[DFT-HSE06] gallium(III) telluride (Ga2Te3) in Cc, monoclinic: n-type Fermi surface complexity factor N_v*K* from HSE06 = 2.7, m_e* (HSE06, lightest direction) = 0.19 mₑ, HSE06 electron effective mass along the heaviest direction = 0.75 mₑ, HSE06 minimum direct CB1–CB2 splitting near the CBM = 0.06 eV, assured Fermi surface complexity factor for electrons from HSE06 = 2.7, assured electron density-of-states effective mass (HSE06) = 0.63 mₑ
[DFT-HSE06] Si2Se in Cmcm, orthorhombic: n-type Fermi surface complexity factor N_v*K* from HSE06 = 4.6, m_e* (HSE06, lightest direction) = 0.14 mₑ, HSE06 electron effective mass along the heaviest direction = 47.2 mₑ, HSE06 minimum direct CB1–CB2 splitting near the CBM = 0.66 eV, assured Fermi surface complexity factor for electrons from HSE06 = 4.6, assured electron density-of-states effective mass (HSE06) = 0.88 mₑ
[DFT-HSE06] Bi2GeO5 in Cmc21: n-type Fermi surface complexity factor N_v*K* from HSE06 = 1.1, m_e* (HSE06, lightest direction) = 0.43 mₑ, HSE06 electron effective mass along the heaviest direction = 1.18 mₑ, HSE06 minimum direct CB1–CB2 splitting near the CBM = 0.78 eV, assured Fermi surface complexity factor for electrons from HSE06 = 1.1, assured electron density-of-states effective mass (HSE06) = 0.60 mₑ
[DFT-HSE06] orthorhombic barium digermanide: n-type Fermi surface complexity factor N_v*K* from HSE06 = 2.4, m_e* (HSE06, lightest direction) = 0.35 mₑ, HSE06 electron effective mass along the heaviest direction = 0.77 mₑ, HSE06 minimum direct CB1–CB2 splitting near the CBM = 0.00 eV, assured Fermi surface complexity factor for electrons from HSE06 = 2.4, assured electron density-of-states effective mass (HSE06) = 0.83 mₑ